Computed values

- reaction Ru(EtCp)2* → Ru(cyclo[C(CH2CH3)CCHCHCH])(EtCp)* + H* on Ru(10-15) precovered with 1.2 (EtCp) per nm², A = 1.69 nm²: harmonic transition-state theory on r²SCAN+rVV10//rev-vdW-DF2 (remark: the same calculation in rev-vdW-DF2 missed its lab check on clean surfaces' barriers; an adsorbate's ring lies on the surface, and has nearly left its metal; an adsorbed state may be short-lived; may be too fast, as any rise to the separated fragments isn't counted) log10 of the forward rate coefficient in s⁻¹ at 200 °C 9.2, log10 of the forward rate coefficient in s⁻¹ at 300 °C 9.8, log10 of the forward rate coefficient in s⁻¹ at 400 °C 10.3
- AlH(CH3)2* → Al(CH3)2* + H* on Al/Ir-terminated IrAl(110) with 7.8 preadsorbed CH3 per nm², A = 1.02 nm²: harmonic transition-state theory on rev-vdW-DF2 (remark: this method missed its lab check on clean surfaces' barriers; an adsorbed state may be short-lived; the surface itself rearranges; the layer rearranges into a higher form than its reference, and a lower one may exist) log10 of the forward rate coefficient in s⁻¹ at 200 °C 1.4, log10 of the forward rate coefficient in s⁻¹ at 300 °C 3.0, log10 of the forward rate coefficient in s⁻¹ at 400 °C 4.2, log10 of the reverse rate constant in s⁻¹ at 300 °C, per site at unit coverages 1.1
- SiH3N(CH3)2(a) → SiH2N(CH3)2(a) + H(a) on Si-terminated TaSi2(10-12) predosed to a coverage of 7.9 Br atoms/nm², A = 1.53 nm²: harmonic transition-state theory on rev-vdW-DF2 (remark: this method missed its lab check on clean surfaces' barriers; the surface itself rearranges; an adsorbed state may be short-lived; it may split as it lands; the layer has a lower arrangement that the search missed; the layer rearranges into a higher form than its reference, and a lower one may exist; may include a further rebuilding of the surface; may be too fast, as any rise to the separated fragments isn't counted) log10 of the forward rate coefficient in s⁻¹ at 200 °C -2.2, log10 of the forward rate coefficient in s⁻¹ at 300 °C 0.0, log10 of the forward rate coefficient in s⁻¹ at 400 °C 1.6
- the reaction WO2Cl2* → WO2Cl* + Cl* on Si-terminated tetragonal WSi2(112) precovered with 8.0 Cl per nm², 1.24 nm² cell: harmonic transition-state theory on RPBE//rev-vdW-DF2 (remark: the surface itself rearranges; the layer rearranges into a higher form than its reference, and a lower one may exist; an adsorbed state may be short-lived; the layer has a lower arrangement that the search missed; the saddle has no imaginary mode on a rigid slab; may include a further rebuilding of the surface; may be too fast, as any rise to the separated fragments isn't counted; the reactant is unbound in this method, so this means little) log10 of the forward rate coefficient in s⁻¹ at 200 °C 10.8, log10 of the forward rate coefficient in s⁻¹ at 300 °C 11.1, log10 of the forward rate coefficient in s⁻¹ at 400 °C 11.3
- reaction Ir(MeCp)(chd)* → Ir(chd)* + (MeCp)* on Ir(100), chd: 1,3-cyclohexadiene: harmonic transition-state theory on rev-vdW-DF2 (remark: this method missed its lab check on barriers; an adsorbate's ring lies on the surface, and has nearly left its metal) log10 of the forward rate coefficient in s⁻¹ at 200 °C 6.4, log10 of the forward rate coefficient in s⁻¹ at 300 °C 7.7, log10 of the forward rate coefficient in s⁻¹ at 400 °C 8.5
- elementary step acac* + CH3OH* -> Hacac* + CH3O* on the Rh(100) surface, Hacac: acetylacetone (enol), acac: acetylacetonate: harmonic transition-state theory on rev-vdW-DF2 (remark: this method missed its lab check on barriers; close to its periodic image, so may depend on the cell's size; a lower minimum lies just before the saddle) base-10 logarithm of the per-site forward rate constant in s⁻¹ at 200 °C and unit coverages 11.7, base-10 logarithm of the per-site forward rate constant in s⁻¹ at 300 °C and unit coverages 11.6, base-10 logarithm of the per-site forward rate constant in s⁻¹ at 400 °C and unit coverages 11.4
- the reaction NH3* + Cl* → NH2* + HCl* on Si/Ti-terminated Ti5Si3(0001): harmonic transition-state theory on r²SCAN+rVV10//rev-vdW-DF2 (remark: the same calculation in rev-vdW-DF2 missed its lab check on barriers; run without spin, with rev-vdW-DF2's change with spin added; the program warned about an electronic state) base-10 logarithm of the per-site forward rate constant in s⁻¹ at 200 °C and unit coverages -11.5, base-10 logarithm of the per-site forward rate constant in s⁻¹ at 300 °C and unit coverages -7.1, base-10 logarithm of the per-site forward rate constant in s⁻¹ at 400 °C and unit coverages -4.0, log10 of the reverse rate constant in s⁻¹ at 300 °C, per site at unit coverages 9.3
- reaction MoCp(CO)2(NO)* + O* → MoCp(CO)(NO)* + CO2* on Mo(110) precovered with 11.4 O per nm², A = 1.75 nm²: harmonic transition-state theory on r²SCAN+rVV10//rev-vdW-DF2 (remark: the same calculation in rev-vdW-DF2 missed its lab check on clean surfaces' barriers; the layer rearranges into a higher form than its reference, and a lower one may exist; the layer rearranges into a lower form than its reference; the layer has a lower arrangement that the search missed; may be too fast, as any rise to the separated fragments isn't counted) base-10 logarithm of the per-site forward rate constant in s⁻¹ at 200 °C and unit coverages -11.2, base-10 logarithm of the per-site forward rate constant in s⁻¹ at 300 °C and unit coverages -6.8, base-10 logarithm of the per-site forward rate constant in s⁻¹ at 400 °C and unit coverages -3.8
- reaction Ni(iPr-dad)2* → Ni(iPr-dad)* + iPr-dad* on Ni/Si-terminated NiSi(111) precovered with 7.8 Ni per nm², 1.54 nm² cell, iPr-dad: 1,4-diisopropyl-1,4-diazabutadiene: harmonic transition-state theory on r²SCAN+rVV10//rev-vdW-DF2 (remark: the same calculation in rev-vdW-DF2 missed its lab check on clean surfaces' barriers; DFT didn't follow the whole path; may be too fast, as any rise to the separated fragments isn't counted) log10 of the forward rate coefficient in s⁻¹ at 200 °C 1.8, log10 of the forward rate coefficient in s⁻¹ at 300 °C 4.0, log10 of the forward rate coefficient in s⁻¹ at 400 °C 5.5, log10 of the reactive sticking coefficient at 300 °C 0.0
- the reaction OH* → H* + O* on Al/Rh-terminated RhAl(110) precovered with 8.9 O per nm², 1.01 nm² cell: harmonic transition-state theory on RPBE//rev-vdW-DF2 (remark: the surface itself rearranges; the barrier may be too high, as the path starts above the reactants' lowest state; the layer rearranges into a higher form than its reference, and a lower one may exist; may include a further rebuilding of the surface) log10 of the forward rate coefficient in s⁻¹ at 200 °C -5.1, log10 of the forward rate coefficient in s⁻¹ at 300 °C -2.1, log10 of the forward rate coefficient in s⁻¹ at 400 °C 0.1
- elementary step Al(CH3CH(CH2)CH3)(Cp)* → Al(CH3CH(CH2)CH3)* + (Cp)* on the mixed Al/Ru termination of RuAl(110): harmonic transition-state theory on r²SCAN+rVV10//rev-vdW-DF2 (remark: the same calculation in rev-vdW-DF2 missed its lab check on barriers; an adsorbate's ring lies on the surface, and has nearly left its metal; the slab's lower magnetic state isn't used) log10 of the forward rate coefficient in s⁻¹ at 200 °C 11.6, log10 of the forward rate coefficient in s⁻¹ at 300 °C 11.9, log10 of the forward rate coefficient in s⁻¹ at 400 °C 12.1
- reaction CH* → C* + H* on Al/Cu-terminated η2-CuAl(001) (axes b < c < a): harmonic transition-state theory on r²SCAN+rVV10//rev-vdW-DF2 (remark: the same calculation in rev-vdW-DF2 missed its lab check on barriers) log10 of the forward rate coefficient in s⁻¹ at 200 °C -8.9, log10 of the forward rate coefficient in s⁻¹ at 300 °C -5.0, log10 of the forward rate coefficient in s⁻¹ at 400 °C -2.3, log10 of the reverse rate constant in s⁻¹ at 300 °C, per site at unit coverages 3.6
- hydrogen loss from adsorbed Si2H6 (Si2H6* → SiH3SiH2* + H*) on the Si-terminated C54-TiSi2(111) slab carrying 10.3 preadsorbed CH3/nm², A = 1.36 nm²: harmonic transition-state theory on RPBE//rev-vdW-DF2 (remark: the surface itself rearranges; the layer rearranges into a lower form than its reference; an adsorbed state may be short-lived; the layer has a lower arrangement that the search missed; counts from the reactant's rearranged layer; may include a further rebuilding of the surface; the barrier may be too low, as DFT didn't follow the whole path; the reactant is unbound in this method, so this means little) log10 of the forward rate coefficient in s⁻¹ at 200 °C -14.5, log10 of the forward rate coefficient in s⁻¹ at 300 °C -9.9, log10 of the forward rate coefficient in s⁻¹ at 400 °C -6.7
- reaction Hf(NH2)CpCl2* → HfCp(NH)Cl2* + H* on Hf/N-terminated HfN(100): harmonic transition-state theory on rev-vdW-DF2 (remark: this method missed its lab check on barriers; the barrier may be too low, as DFT didn't follow the whole path) log10 of the forward rate coefficient in s⁻¹ at 200 °C 0.7, log10 of the forward rate coefficient in s⁻¹ at 300 °C 2.9, log10 of the forward rate coefficient in s⁻¹ at 400 °C 4.5, log10 of the reverse rate constant in s⁻¹ at 300 °C, per site at unit coverages 0.6
- the reaction HN(CH3)2* → N(CH3)2* + H* on Al-terminated γ-TiAl(110) precovered with 17.5 Al per nm², 1.37 nm² cell: harmonic transition-state theory on r²SCAN+rVV10//rev-vdW-DF2 (remark: the same calculation in rev-vdW-DF2 missed its lab check on clean surfaces' barriers; the slab's lower magnetic state isn't used) log10 of the forward rate coefficient in s⁻¹ at 200 °C 5.5, log10 of the forward rate coefficient in s⁻¹ at 300 °C 6.9, log10 of the forward rate coefficient in s⁻¹ at 400 °C 7.9, log10 of the reverse rate constant in s⁻¹ at 300 °C, per site at unit coverages 2.4, log10 of the reactive sticking coefficient at 300 °C -0.2
- Al(CH3O)I2* → Al(CH3O)I* + I* step on Al-terminated D0₂₃-ZrAl3(110): harmonic transition-state theory on r²SCAN+rVV10//rev-vdW-DF2 (remark: the same calculation in rev-vdW-DF2 missed its lab check on barriers) log10 of the forward rate coefficient in s⁻¹ at 200 °C 11.8, log10 of the forward rate coefficient in s⁻¹ at 300 °C 11.9, log10 of the forward rate coefficient in s⁻¹ at 400 °C 12.0, log10 of the reverse rate constant in s⁻¹ at 300 °C, per site at unit coverages 11.9, log10 of the reactive sticking coefficient at 300 °C 0.0
- the reaction CH3N(CH3)CH2CH2NCH3* → CH3N(CH3)CH2CH2NCH2* + H* on Al-terminated NiAl(100): harmonic transition-state theory on RPBE//rev-vdW-DF2 (remark: the barrier may be too low, as DFT didn't follow the whole path) log10 of the forward rate coefficient in s⁻¹ at 200 °C 4.8, log10 of the forward rate coefficient in s⁻¹ at 300 °C 6.2, log10 of the forward rate coefficient in s⁻¹ at 400 °C 7.3, log10 of the reverse rate constant in s⁻¹ at 300 °C, per site at unit coverages 2.1
- the reaction SiH3N(CH3)2* → SiH2N(CH3)2* + H* on Si-terminated NbSi2(10-12) precovered with 7.8 CH3 per nm², 1.53 nm² cell: harmonic transition-state theory on optB88-vdW//rev-vdW-DF2 (remark: the same calculation in rev-vdW-DF2 missed its lab check on clean surfaces' barriers; the surface itself rearranges; may include a further rebuilding of the surface; getting through the layer probably has a higher barrier; may be too fast, as any rise to the separated fragments isn't counted) log10 of the forward rate coefficient in s⁻¹ at 200 °C 5.1, log10 of the forward rate coefficient in s⁻¹ at 300 °C 6.1, log10 of the forward rate coefficient in s⁻¹ at 400 °C 6.8, base-10 logarithm of the reaction probability per incident gas molecule at 300 °C, if not blocked by the layer -6.3
- the reaction HMe-amd* → Me-amd* + H* on Al-terminated Ni2Al3(10-11), HMe-amd: N,N'-dimethylacetamidine, Me-amd: N,N'-dimethylacetamidinate: harmonic transition-state theory on RPBE//rev-vdW-DF2 log10 of the forward rate coefficient in s⁻¹ at 200 °C 6.2, log10 of the forward rate coefficient in s⁻¹ at 300 °C 7.6, log10 of the forward rate coefficient in s⁻¹ at 400 °C 8.6, log10 of the reverse rate constant in s⁻¹ at 300 °C, per site at unit coverages -2.4, log10 of the reactive sticking coefficient at 300 °C -1.9
- the reaction Ni(CH2CHCH2)(Cp)* → Ni(Cp)* + CH2CHCH2* on Ni-terminated δ-Ni2Si(100) (axes b < a < c) precovered with 7.6 H per nm², 1.05 nm² cell: harmonic transition-state theory on rev-vdW-DF2 (remark: this method missed its lab check on clean surfaces' barriers; the layer rearranges into a higher form than its reference, and a lower one may exist; an adsorbate's ring lies on the surface, and has nearly left its metal; close to its periodic image, so may depend on the cell's size; a lower path may have been missed; only an estimate, as no saddle converged; may be too fast, as any rise to the separated fragments isn't counted) log10 of the forward rate coefficient in s⁻¹ at 200 °C 8.4, log10 of the forward rate coefficient in s⁻¹ at 300 °C 9.4, log10 of the forward rate coefficient in s⁻¹ at 400 °C 10.1
- reaction AlH2(EtCp)* → AlH2* + (EtCp)* on Al/Co-terminated CoAl(110): harmonic transition-state theory on optB88-vdW//rev-vdW-DF2 (remark: the same calculation in rev-vdW-DF2 missed its lab check on barriers; an adsorbate's ring lies on the surface, and has nearly left its metal; the saddle has no imaginary mode on a rigid slab) log10 of the forward rate coefficient in s⁻¹ at 200 °C 7.0, log10 of the forward rate coefficient in s⁻¹ at 300 °C 8.1, log10 of the forward rate coefficient in s⁻¹ at 400 °C 8.9
- reaction Si2Cl6* → 2 SiCl3* on Si-terminated Mo3Si(110) precovered with 8.9 Si per nm², A = 1.35 nm²: harmonic transition-state theory on rev-vdW-DF2 (remark: this method missed its lab check on clean surfaces' barriers; the path may rise further; only an estimate, as no saddle converged; may be too fast, as any rise to the separated fragments isn't counted) log10 of the forward rate coefficient in s⁻¹ at 200 °C 4.7, log10 of the forward rate coefficient in s⁻¹ at 300 °C 6.0, log10 of the forward rate coefficient in s⁻¹ at 400 °C 6.9, log10 of the reactive sticking coefficient at 300 °C -6.2
- Co(CH2CHCH2)(CO)* dissociation into Co(CH2CHCH2)* and CO* on the Co/Si-terminated CoSi2(110) surface: harmonic transition-state theory on r²SCAN+rVV10//rev-vdW-DF2 (remark: the same calculation in rev-vdW-DF2 missed its lab check on barriers) log10 of the forward rate coefficient in s⁻¹ at 200 °C 9.9, log10 of the forward rate coefficient in s⁻¹ at 300 °C 10.4, log10 of the forward rate coefficient in s⁻¹ at 400 °C 10.8, log10 of the reverse rate constant in s⁻¹ at 300 °C, per site at unit coverages 1.5